Simulation summary

compound  symmetry  system  functional  remark  result
methylated a-SiO2 (SiOCH model) with 2.8 Si-CH3 and 1.4 OH per nm²  -  reaction OH* + triazole → C2H2N3* + H2O (triazole = 1,2,4-triazole), surface cell area 1.45 nm²  optB88-vdW//r2SCAN+rVV10  not checked against measurements; one patch of a glass that a learned potential made; the slab may have a lower form  reaction energy from the separated reactants to the adsorbed products 0.15 eV; net reaction energy with reactants and products at infinite separation 0.35 eV; energy required to desorb the gaseous product 0.20 eV
amorphous InGaZnO4  -  O atom (bonded to 1 Ga and 2 Zn; 2.56 Å from the defect) at an O vacancy (charge 0; the missing O was bonded to 1 In, 1 Ga and 2 Zn; nearest metals Ga at 1.8 Å, In at 2.3 Å, Zn at 2.5 Å, Zn at 2.5 Å and Zn at 3.2 Å)  LAK on r2SCAN geometries  such values missed their lab check; a learned potential made the glass  ¹⁷O quadrupole coupling constant (C_Q) 4.17 MHz
wurtzite-type GaN with gadolinium substituted on 8.33% of the cation sites  -  zero external stress, single Ga44Gd4N48 SQS cell, concerted ferroelectric switching via layered hexagonal geometry  r2SCAN+rVV10  this method missed its lab check; real films switch at far lower fields  theoretical intrinsic coercivity from the steepest slope of the polarization-reversal path, forward 36.5 MV/cm; theoretical intrinsic coercivity from the steepest slope of the polarization-reversal path, backward 36.4 MV/cm
reaction CoH(CO)(g) → Co(CO)(g) + H(g)  -  -  CCSD(T)//ωB97X-D3(BJ)  not checked against measurements  bond dissociation energy at 0 K 2.96 eV
the gas-phase ligand exchange Cu(Me-amd) + AlCl3 → CuCl + Al(Me-amd)Cl2  -  Me-amd: N,N'-dimethylacetamidinate  ωB97M-V//ωB97X-D3(BJ)  -  ratio of the Eckart tunneling-corrected to the uncorrected rate constant for the highest TS at 100 °C 1; ratio of the Eckart tunneling-corrected to the uncorrected rate constant for the highest TS at 200 °C 1; ratio of the Eckart tunneling-corrected to the uncorrected rate constant for the highest TS at 300 °C 1; ratio of the Eckart tunneling-corrected to the uncorrected rate constant for the highest TS at 400 °C 1
the aqueous cleavage of the Si-O bond of Si(OSiH3)(OH)2-OSiH3 (a cluster model of SiO2) by water (helped by H2PO4⁻)  -  3 further explicit waters, etchant at 1 mol/L, associative path  LC-ωPBE-D3(BJ)/SMD//B3LYP-D4  this method missed its lab check  ΔG of the reactant complex vs. separated reactants (25 °C) 10.0 kJ mol⁻¹; relative Gibbs energy of TS1 (Si-O formation, 25 °C, separated reactants taken as zero) 60.2 kJ mol⁻¹; ΔG(INT1, adduct) at 25 °C relative to separated reactants 45.6 kJ mol⁻¹; relative Gibbs energy of the adduct INT2 (25 °C, separated reactants as zero) 52.7 kJ mol⁻¹; Gibbs free energy of TS3 (Si-O bond cleavage and H transfer) relative to the separated reactants at 25 °C 56.2 kJ mol⁻¹; relative free energy of the product complex (PC) at 25 °C, with the sum of the isolated reactants set to zero 24.4 kJ mol⁻¹
alpha-As2Se3  -  C_i  HSE06  -  nearest-neighbour C–Se distance, charge state +2 1.81 Å; nearest-neighbour C–Se distance, charge state 0 1.77 Å; nearest-neighbour C–Se distance, charge state -1 1.82 Å; nearest-neighbour C–As distance, charge state -2 1.86 Å
ferroelectric orthorhombic HfO2  -  Hf-site vanadium  r²SCAN  -  number of unpaired spins in charge state +1 0.0; number of unpaired spins in charge state 0 1; number of unpaired spins in charge state -1 2; number of unpaired spins in charge state -2 3; V local moment for q = 0 (PAW sphere) 1.01 Bohr magnetons; V local moment for q = -1 (PAW sphere) 1.85 Bohr magnetons
formation of SiH3(CH3) and SiH2F(OH) from SiH2(CH3)(SiH2OH) and HF in aqueous solution  -  1 mol dm⁻³ in pure water, undissociated forms, no explicit solvent  r2SCAN-D4/SMD//B3LYP-D4  checked against only a few measurements; the continuum hydrates HF too weakly  ΔG at 25 °C -150.8 kJ mol⁻¹
Al3Ti  I4/mmm  Ga_Al, energetically preferred inequivalent site, rich-limit μ set by the bulk elements or by vacancies forming spontaneously, secondary compounds excluded  PBEsol on r2SCAN geometries  not checked against measurements  Ga impurity formation energy in the Ti-rich limit, referenced to bulk Ga -0.65 eV; Ga impurity formation energy in the Al-rich limit, referenced to bulk Ga -0.11 eV
gas-phase dissociation SnMe2(vinyl) → SnMe2 + C2H3  -  -  ωB97M-V//ωB97X-D3(BJ)  not checked against measurements  bond dissociation energy at 0 K 2.01 eV
the gas-phase dissociative ionization e⁻ + CF3OO → CF3O + O⁺ + 2 e⁻  -  parent molecule: trifluoromethylperoxyl radical  B2GP-PLYP-D3(BJ)//ωB97X-D3(BJ)  not checked against measurements  thermochemical threshold at 0 K 16.08 eV
pair of neutral He and O atoms in vacuum  -  lowest electronic state found, head-on collision, vs. center-of-mass energy  scalar-relativistic PBE0  not checked against measurements  distance of closest approach at 1 eV 1.502 Å; distance of closest approach at 3 eV 0.952 Å; distance of closest approach at 10 eV 0.679 Å; distance of closest approach at 30 eV 0.525 Å; distance of closest approach at 100 eV 0.3703 Å; distance of closest approach at 300 eV 0.2402 Å
I transfer from adsorbed Al(acac)I to the Al/Ir-terminated IrAl(110) surface to leave adsorbed Al(acac)  -  acac: acetylacetonate  rev-vdW-DF2  DFT didn't follow the whole path  Al-I bond length in the transition state (breaking bond) 2.92 Å; magnitude of the imaginary frequency at the transition state in the rigid-slab approximation 23 1/cm; q_Bader(ads) at the TS 0.88 e; zero-point vibrational energy correction to the forward reaction barrier 0.01 eV
H-terminated Si(100)-(2×1) (one H per dimer atom)  -  etch step (*Si)2SiH2 → the surface without it + SiH2(g) (SiH2 leaving; once the site has reacted with 1 H2), cell area 1.18 nm²  rev-vdW-DF2//r2SCAN+rVV10  r2SCAN+rVV10 missed its lab check on desorption  reaction energy (products separated) 4.41 eV
Mn single atom on defective free-standing 1H-MoSe2 monolayer with a seven-atom vacancy (1 Mo + its 6 Se neighbours)  -  -  r2SCAN+rVV10  this method missed its lab check; the empty opening is metastable; a lower state that displaces an atom of the sheet isn't counted  E_b at the lowest-energy site, relative to the free atom (positive = bound) 4.94 eV; adsorption energy at the most stable site relative to bulk Mn, negative if more stable than the bulk -1.49 eV; energy of the lowest-energy site referenced to the adatom on the pristine sheet -4.06 eV
surface-hydroxylated (0001) α-Al2O3 (areal density of bridging OH = 15.3 nm⁻²)  -  C atom (bonded to H, O and 2 C) of intact adsorbed AlMe2(OiPr), areal coverage of 0.73 per square nanometer  HSE06 ΔSCF on r2SCAN+rVV10 geometries  not checked against measurements  ΔBE(C 1s) vs. C bonded to H, O and 2 C in AlMe2(OiPr)(g) -1.40 eV
vertical heterostructure of one MoS2 monolayer on one polar α-In2Se3-type Ga2S3 monolayer  -  cells: 2×2 on √3×√3, twist: 30°, polar layer: strained to match, dipole away from MoS2, sixfold side at the interface  rev-vdW-DF2  not checked against measurements  VBM energy with the top-side vacuum level set to zero -6.168 eV; conduction band edge with respect to the vacuum level above the slab -5.403 eV
gas-phase reaction Sb(OiPr)3 → Sb(OH)(OiPr)2 + propene  -  -  ωB97M(2)//PBE0-D3(BJ)  not checked against measurements  molar enthalpy of reaction, Δ_rH_m, at 298 K 62.0 kJ mol⁻¹
a-HfSiO4  -  reaction Hf-O + H2 → Hf-H + H-O of one molecule with one Hf-O bond, representative scissile bond of 2.06 Å, attacked Hf center 6-fold coordinated by O, departing O 3-fold by Hf, angled 111° and 115° from that bond  r2SCAN on r2SCAN+rVV10 geometries  the same calculation in r2SCAN+rVV10 missed its lab check on reaction energies; a learned potential made the glass; other bonds change too; the search is unsure in glasses with a metal; the attacked bond doesn't fully break  overall reaction energy from the free gas molecule and guest-free glass to the product (negative if downhill) 1.35 eV
ordered Hf0.5Zr0.5O2  Pc  H_i, polar orthorhombic phase, Hf and Zr in alternate (001) planes, charge 0, spin 1/2, about C1 symmetry, nucleus: Zr with 7 O at 2.03 to 2.29 Å, 3.55 Å from the atom with the most spin  HSE06  not checked against measurements; this charge is never the stable one  ⁹¹Zr quadrupole coupling constant C_Q 21.1 MHz; asymmetry parameter η 0.75
Mo2N  I41/amd  randomly distributed Al_Mo substitutional defects, 5% of Mo sites, equivalent to 3.1 per 100 total lattice sites  PBEsol  the perfect host distorts too; even the perfect host changes shape in PBEsol, so it may not keep this structure  density 9.37 g/cm³; volume change relative to the perfect crystal with the same number of lattice sites (uncertainty at least 0.5 percentage points) -0.9 %
Ta,N-codoped t-HfO2 (P42/nmc) with 12.5% Ta on the cation sublattice and 6.25% N on the anion sublattice  -  no applied stress, one SQS realization with cell contents Hf28Ta4O60N4  r²SCAN  not checked against measurements; the tetragonal cell is distorted, and is tetragonal only on average  tr(ε_∞)/3 4.97
the asymmetric 21.8° grain boundary (1 -5 3)/(1 -17 5) (Σ21) in bcc W  -  -  LAK + Landauer transport  the same calculation in r2SCAN missed its lab check  specific resistance (resistance × area) 1.57 fΩ m²; mean electron reflection probability for incidence from the (1 -5 3) grain 52.9 %; mean electron reflection probability for incidence from the (1 -17 5) grain 55.0 %; Landauer G/A 0.3437 ×10¹⁵ S/m²
the reaction Rh(C2H4)2(Cp)* → Rh(cyclo[CCHCHCHCH])(C2H4)2* + H* on Si-terminated MnP-type RhSi(011) (axes b < a < c)  -  -  harmonic transition-state theory on RPBE//rev-vdW-DF2  -  log₁₀(k_−1/s⁻¹), reverse step, per site with θ = 1 for each reacting adsorbate, T = 300 °C 5.5; log10 γ at 300 °C, γ = reaction probability per gas-surface collision -13.5
beta-Si3N4  P63/m  C on Si's site next to interstitial H, charge 0, spin 1/2, about Cs symmetry, nucleus: Si with 4 N at 1.72 to 1.77 Å, 2.72 Å from the atom with the most spin, mean of 2 alike  PBEsol on HSE06 geometries  this charge is never the stable one; the isotropic part lacks core polarization  ²⁹Si isotropic hyperfine coupling constant -31.6 MHz; axial spin-dipolar term b of the ²⁹Si A-tensor (A∥ = a_iso + 2b) -1.84 MHz
diffusion of the pair of substitutional Si and a vacancy on Ti sites along the Σ3 (111)[1-10] symmetric tilt grain boundary in rock-salt TiN  -  -  RPBE  not checked against measurements  activation energy for migration along [1-10] 3.16 eV; activation energy for migration along [11-2] 3.16 eV; migration barrier along the easiest direction, referenced to bulk -0.15 eV; migration barrier in the easiest direction minus the bulk's, plus the segregation energy -0.05 eV
amorphous In-Ga-Zn oxide (In:Ga:Zn = 4:1:1)  -  In atom (bonded to 6 O; to 5 O without the defect; 3.14 Å from the defect) at interstitial H (charge -1; as a hydroxyl; nearest metals Ga at 2.5 Å, In at 2.6 Å, In at 2.7 Å, Ga at 2.8 Å and In at 3.1 Å)  HSE06 on r2SCAN geometries  such values missed their lab check, which had only other elements; a learned potential made the glass; metals trap two of the electrons, and in HSE06 such forms are almost never as stable as charge +1; includes a lasting rearrangement of the glass; the sign means little, as η is near 1  ¹¹⁵In quadrupole coupling C_Q (eQV_zz/h) -176 MHz
amorphous In-Ga-Zn oxide (In:Ga:Zn = 1:1:4)  -  O atom (bonded to 2 In and 2 Zn; 3.58 Å from the defect) at interstitial H (charge -1; as a hydroxyl; nearest metals Ga at 2.4 Å, Zn at 2.5 Å, Zn at 2.6 Å, Ga at 2.8 Å and Ga at 3.0 Å)  HSE06 on r2SCAN geometries  such values missed their lab check; a learned potential made the glass; it may ionize in a larger cell; metals trap two of the electrons, and in HSE06 such forms are almost never as stable as charge +1  ¹⁷O quadrupole coupling constant (C_Q) -2.89 MHz
cyclo[C(CH2CH3)(SiCl)CHCHCHCH]* → EtCp* + SiCl* on Si-terminated NiSi2(111)  -  -  r2SCAN+rVV10//rev-vdW-DF2  not checked against measurements  energy of reaction with all species adsorbed separately 0.29 eV
the aqueous oxidation of the Ge-H bond of GeH2(SiH3)-H (a cluster model of SiGe) by H2O2  -  3 further explicit waters, etchant at 1 mol/L, one-step oxidation  DLPNO-CCSD(T)/CBS//B3LYP-D4 plus ωB97M-V/SMD solvation  this method missed its lab check; B3LYP-D4 and ωB97M-V disagree, so the saddle may be misplaced; ωB97M-V's barriers for Ge and SiGe are far above those from measured etch rates  activation free energy at 25 °C (largest rise from the reactants or any earlier minimum) 139.7 kJ mol⁻¹; common logarithm of the transition-state theory (TST) rate per bond per second in 1 molar etchant at 25 °C -11.7
gaseous TaFCl  -  name: chlorofluorotantalum  ωB97M-V//ωB97X-D3(BJ)  a ground state's spin is unsure  multiplicity of the electronic ground state 4